Computed values

When the gas-phase ligand exchange WH2Cp2 + SiH2I2 → WHCp2I + SiH3I is calculated with transition-state theory with Eckart tunneling on PW6B95-D3(BJ)//ωB97X-D3(BJ) (remark: not checked against measurements; part of the path wasn't followed, so the barrier may be higher), the log10 k_HPL at 100 °C (k in cm³/molecule/s) is -27.7, the log10 k_HPL at 200 °C (k in cm³/molecule/s) is -25.1, the log10 k_HPL at 300 °C (k in cm³/molecule/s) is -23.3 and the log10 k_HPL at 400 °C (k in cm³/molecule/s) is -22.1.
When Rh(OH)2Cl + H2O → Rh(OH)3 + HCl (gas-phase protonolysis) is calculated with transition-state theory with Eckart tunneling on CCSD(T)//ωB97X-D3(BJ) (remark: the same calculation in ωB97M-V missed its lab check on rates; its basis overbinds saddles with such heavy atoms, so the barrier is probably too low), the log10 k_HPL at 100 °C (k in cm³/molecule/s) is -21.6, the log10 k_HPL at 200 °C (k in cm³/molecule/s) is -19.8, the log10 k_HPL at 300 °C (k in cm³/molecule/s) is -18.6 and the log10 k_HPL at 400 °C (k in cm³/molecule/s) is -17.7.
When the gas-phase oxidative addition Ir(acac)(cod) + CH4 → IrH(acac)(CH3)(cod) (acac: acetylacetonate, cod: 1,5-cyclooctadiene) is calculated with transition-state theory with Eckart tunneling on ωB97M-V//ωB97X-D3(BJ) (remark: this method missed its lab check on rates; may be far slower at low pressure), the log10 k_HPL at 100 °C (k in cm³/molecule/s) is -31.0, the log10 k_HPL at 200 °C (k in cm³/molecule/s) is -27.2, the log10 k_HPL at 300 °C (k in cm³/molecule/s) is -24.6 and the log10 k_HPL at 400 °C (k in cm³/molecule/s) is -22.8.
When GeCl3I + HI → GeCl2I2 + HCl (gas-phase protonolysis) is calculated with transition-state theory with Eckart tunneling on PBE0-D3(BJ)//ωB97X-D3(BJ) (remark: the same calculation in ωB97M-V missed its lab check on rates), the log10 k_HPL at 100 °C (k in cm³/molecule/s) is -29.7, the log10 k_HPL at 200 °C (k in cm³/molecule/s) is -26.2, the log10 k_HPL at 300 °C (k in cm³/molecule/s) is -23.9 and the log10 k_HPL at 400 °C (k in cm³/molecule/s) is -22.3.